G0W0@ωB97X-D3(BJ)//ωB97X-D3(BJ) predicts that gaseous pyridazine has a binding energy of occupied level 1 (counted from the highest, with levels of like energy grouped) of 9.4 eV, a binding energy of occupied level 2 (counted from the highest, with levels of like energy grouped) of 10.7 eV, a binding energy of occupied level 3 (counted from the highest, with levels of like energy grouped) of 11.1 eV, a binding energy of occupied level 4 (counted from the highest, with levels of like energy grouped) of 11.6 eV, a binding energy of occupied level 5 (counted from the highest, with levels of like energy grouped) of 14.6 eV and a binding energy of occupied level 6 (counted from the highest, with levels of like energy grouped) of 14.6 eV.
HSE06 on r2SCAN+rVV10 geometries gives a t-HfO2 (001) slab in vacuum (P42/nmc, 6 cation layers) (indices for (a, b, c) = (3.6, 3.6, 5.2) Å, substitutional NH on O sites, 1 per 25 Å² on each side) (remark: not checked against measurements; the bare film is only metastable; it may have no barrier to the lower form; only metastable) an energy change from the bare film (per O replaced by NH, taking up NH3 and giving off H2O, negative if favorable) of 0.959 eV.
rev-vdW-DF2 gives the reaction SiH3N(CH3)2* → SiH2N(CH3)2* + H* on Si-terminated MnP-type RhSi(011) (axes b < a < c) precovered with 3.8 CH2CHCH2 per nm² (lateral cell area: 1.58 nm²) (remark: this method missed its lab check on clean surfaces' barriers; the layer has a lower arrangement that the search missed; the layer rearranges into a higher form than its reference, and a lower one may exist; any barrier to entering the layer is left out) an energy of the transition state relative to the gas-phase reactant of -0.65 eV.
DD-r2SCAN + one-dimensional multiphonon theory with HSE06 coupling gives Y on Sn's site in rutile SnO2 (space group P42/mnm) (net spin 1 μB at charge 0 and 0 μB at charge -1) (remark: from an extrapolated curve; near or past the s-wave limit, so it only shows fast capture; such values missed their lab check badly, and real capture can be far faster) a direct multiphonon capture cross-section at 300 K (hole capture at charge -1) of 1.9e-12 cm².
r2SCAN+rVV10 gives an adatom of Ge on free-standing monolayer h-BN (remark: not checked against measurements) a binding energy of the free neutral atom to the sheet (positive if bound) of 0.67 eV.
r2SCAN+rVV10//rev-vdW-DF2 predicts that Al(N(CH3)2)I2 adsorbed on Al/Cu-terminated θ-CuAl2(101) (remark: the same calculation in rev-vdW-DF2 missed its lab check) has an adsorption energy (negative if bound) of -2.58 eV and a formation energy (against Al(s), CH4(g), NH3(g), HI(g) and H2(g)) of -2.75 eV.
DD-PBE0 on HSE06 geometries gives a Co dopant on a La site (Co_La) in hexagonal La2O3 (charge +1, spin 5/2, about C3v symmetry, nucleus: Co with 4 O at 1.79 to 1.84 Å, part of the defect and with the most spin) (remark: transition-metal guests' couplings missed their lab check; the orbital term is left out, and may be large) an isotropic ⁵⁹Co hyperfine coupling a of -139 MHz and an axial ⁵⁹Co hyperfine coupling b (A∥ = a + 2b) of -2.63 MHz.
rev-vdW-DF2 gives the reaction Al(CH3)Cl* → AlCl* + CH3* on Al/Rh-terminated RhAl(110) precovered with 5.9 Al(CH3) per nm² (lateral cell area: 1.01 nm²) (remark: this method puts whole depositions too far uphill; the layer rearranges into a higher form than its reference, and a lower one may exist) a reaction energy (each species adsorbed separately) of 1.25 eV.
r2SCAN+rVV10 predicts that HfO2 with the monoclinic P21/c structure and dual cation substitution by Sc (6.25%) and Mo (3.12%) (σ = 0, single SQS configuration, Hf29Sc2MoO64) (remark: not checked against measurements) has a mean optical permittivity of 4.72.
r2SCAN with HSE06 band edges predicts that a Pt dopant on a Si site (Pt_Si) in ZrSiO4 (space group #141) (remark: such peaks were too low in GaN) has an emission peak if radiative (electron capture at charge 0) of 1.84 eV.
ωB97M-V/C-PCM//B3LYP-D4 gives the aqueous cleavage of the Si-Si bond of SiH(OH)-SiH2 in the ring SiH(OH)(SiH2)5 (a cluster model of amorphous silicon) by water (3 further explicit waters, in pure water, direct path with no adduct) (remark: this method missed its lab check) a Gibbs energy barrier at 25 °C (largest rise from the reactants or any minimum reached first) of 101.7 kJ/mol and a log10 of the Eyring rate per bond in s⁻¹ (25 °C, in pure water) of -5.0.
LC-ωPBE-D3(BJ)/SMD//B3LYP-D4 with no outer waters predicts that the aqueous equilibrium [Ir(H2O)6]³⁺ + C2H7NO ⇌ [Ir(C2H7NO)(H2O)4]³⁺ + 2 H2O (ligand, in any protonation state: ethanolamine) (remark: the same calculation in ωB97M-V/SMD missed its lab check; the method's mean absolute error on like measurements is 10.4 log units) has a log10 of the binding constant at 25 °C of 19.9.
RPBE predicts that Ni2Si (space group #62) (structure type Co2Si, b < a < c, shear plane (101), shear direction [010], all other σij = 0) has a true shear stress (at 18.8% shear strain) of 8.24 GPa, a true shear stress (at 21% shear strain) of 8.06 GPa and a true shear stress (at 24.5% shear strain) of 5.91 GPa.
binary-encounter-Bethe (BEB) theory on G0W0 levels//ωB97X-D3(BJ) predicts that gaseous COBr2 (name: carbonyl bromide) (remark: not checked against measurements) has a total electron-impact ionization cross section at 12 eV of 0.211 Å², a total electron-impact ionization cross section at 15 eV of 1.75 Å², a total electron-impact ionization cross section at 20 eV of 4.24 Å², a total electron-impact ionization cross section at 30 eV of 7.70 Å², a total electron-impact ionization cross section at 50 eV of 10.5 Å² and a total electron-impact ionization cross section at 70 eV of 11.0 Å².
LDA on r2SCAN+rVV10 geometries gives (0001)-oriented wurtzite AlN between shorted (110)-oriented tungsten electrodes (8 cation planes thick, bcc W strained to fit the film, abrupt single-domain model, polarized from bottom to top, with one N vacancy in the layer of cation plane 5 from the bottom, one per 42 Å², neutral cell) (remark: not checked against measurements) a vacancy formation energy (relative to N2 at 0 K, uncorrected) of 5.83 eV.
hybrid DFT (HSE06) predicts that a Mo dopant on an In site complexed with a N dopant on an O site (Mo_In–N_O) in bixbyite In2O3 (charge +1, spin 1/2, on the In site with 6 O at a mean 2.19 Å, about C1 symmetry, nucleus: In with 5 O at 2.16 to 2.19 Å and 1 N at 2.40 Å, 3.31 Å from the atom with the most spin) (remark: the isotropic part lacks core polarization) has an isotropic ¹¹⁵In hyperfine coupling a of 44.6 MHz and an axial ¹¹⁵In hyperfine coupling b (A∥ = a + 2b) of -0.79 MHz.